Computed values

compound; space group; case; theory; remark; theoretical band gap [eV]
Hg7In; Fm-3m; -; MS1; -; 0.00
In2Lu6N; Fm-3m; -; HSE; -; 0.00
C5H8N4O4; Cc; at 6 GPa; HSE06+D3(BJ); -; 4.57
PtCuF4; C2/m; on the lattice of PtAgF4; HSE; doubtful; 0.80